CaSr2 (No. 139), (110) face, 5.8 Å film
functional: r2SCAN+D4
density of states within about 0.2 eV of the Fermi energy: 1.153 states/eV per atom

ordered MgIn4.5Ga0.5 (No. 123), neutral indium vacancy defect (site 3 of 4), 24-atom cell, from the pure elements
functional: MACE-MPA-0 (machine-learned potential)
formation enthalpy: 0.39 eV

CuNi14Co (No. 38), neutral nickel vacancy defect (site 2 of 7), 48-atom cell
functional: DFT-PBEsol
density of states within about 0.4 eV of the Fermi energy: 1.469 states/eV per atom
spin polarisation near the Fermi level: -65.23 %
net spin magnetisation per cell: 30.21 μB
maximum local spin moment: 1.784 μB

In3MgLaSr3 (No. 160)
functional: PET-MAD-S 1.6 (machine-learned potential)
volume per atom: 32.9 Å³ per atom

Co5Ir2 (No. 166), (11-20) face, 3.9 Å film
functional: optB88-vdW
remark: doubtful: it includes the strain energy of another functional's geometry
specific surface energy: 2.91 J m⁻²

Au2Pd5Sb (No. 12), neutral gold-on-palladium antisite (next to 4 Au, 6 Pd and 2 Sb), 32-atom cell
functional: DFT-r2SCAN
density of states within about 0.4 eV of the Fermi energy: 0.411 states/eV per atom

HfCl2Br2 (No. 13), selenium atom occupying a bromine lattice site, 1 in 12
functional: HSE06+D3(BJ)
calculated largest eigenvalue gap in the neighborhood of the Fermi level: 1.797 eV
calculated electronic gap between occupied and empty levels: 1.689 eV
net spin magnetisation per cell: 1 μB
maximum local spin moment: 0.527 μB

AuLaAs (No. 156), (11-20) face, 8.8 Å film
functional: DFT-PBEsol
density of states within about 0.2 eV of the Fermi energy: 0.433 states/eV per atom

Ga7Te10 (No. 155), chromium atom occupying a tellurium lattice site (site 5 of 5), 1 in 20
functional: DFT-HSE06
calculated largest eigenvalue gap in the neighborhood of the Fermi level: 0.760 eV
calculated electronic gap between occupied and empty levels: 0.760 eV
net spin magnetisation per cell: 4 μB
maximum local spin moment: 4.159 μB

ordered Cs1.5Rb0.5AgBi (No. 6), neutral bismuth vacancy defect (site 2 of 2), 32-atom cell
functional: DFT-HSE06
calculated largest eigenvalue gap in the neighborhood of the Fermi level: 0.604 eV
calculated electronic gap between occupied and empty levels: 0.426 eV
net spin magnetisation per cell: 1 μB
maximum local spin moment: 0.025 μB

IrCoCuAl, (110) film, about 8 Å thick
functional: DFT-HSE06
calculated bandgap energy: 0.00 eV

Pd2In (Pnma), (100) surface, 8.4 Å film
functional: PET-OMAD-S (machine-learned potential)
specific surface energy: 1.35 J m⁻²

Y3Ir2Ga9 (C2/m), neutral O interstitial, 28-atom cell
functional: DFT-PBEsol
density of states within about 0.4 eV of the Fermi energy: 0.266 states/eV per atom

GaSrP (No. 62), (110) face, 7.7 Å film
functional: rMS-RPBEl
remark: doubtful: it includes the strain energy of another functional's geometry
specific surface energy: 0.68 J m⁻²

Ga2AgLiSe4 (No. 82), iodine atom occupying a selenium lattice site, 1 in 20
functional: DFT-PBEsol
energy of substitution: 1.33 eV

CaSr8 (No. 139), (110) face, 17.6 Å film
functional: DFT-r2SCAN
density of states within about 0.2 eV of the Fermi energy: 1.256 states/eV per atom

Pt2Rh (No. 139)
functional: DFT-PBEsol
density of states within about 0.4 eV of the Fermi energy: 1.581 states/eV per atom

In3BiSe (P21/m)
functional: DFT (LDA)
remark: doubtful: it includes the strain energy of another functional's geometry
formation energy per atom: -0.14 eV atom⁻¹

Sn4Cu3Au4Ni (No. 47), neutral tin-on-copper antisite (site 3 of 3), 24-atom cell
functional: DFT-r2SCAN
mean outward relaxation of the nearest neighbours around the defect: 0.085 Å
maximum host-atom displacement: 0.160 Å

Ga3N2P (No. 156), (11-20) face, 5.1 Å film
functional: DFT-r2SCAN
VBM depth below vacuum: 5.38 eV

ordered Mg0.2Hg0.2Zn0.6Te (No. 8), neutral magnesium-on-zinc antisite (site 3 of 3), 30-atom cell
functional: DFT-HSE06
calculated largest eigenvalue gap in the neighborhood of the Fermi level: 1.428 eV
calculated electronic gap between occupied and empty levels: 1.428 eV

Ti5Ge3 (No. 193), vanadium atom occupying a germanium lattice site, 1 in 12
functional: DFT-PBEsol
density of states within about 0.4 eV of the Fermi energy: 0.821 states/eV per atom

La3Pd2Pt2Ga4 (Immm)
functional: DFT-PBEsol
density of states within about 0.4 eV of the Fermi energy: 0.706 states/eV per atom
isotropic shear modulus μ (Hill approximation): 25.97 GPa
E_Hill: 71.69 GPa
maximum zone-centre vibrational frequency of the computational cell: 219.6 cm^-1
ΔH_mix relative to La3Pd4Ga4 (Immm) and La3Pt4Ga4 (Immm): -25.12 meV per atom
VRH Poisson's ratio: 0.381

Ti3Br2Cl4 (No. 1)
functional: r2SCAN+D3(BJ)
remark: doubtful
hole effective mass (harmonic mean over directions): 1.009 m0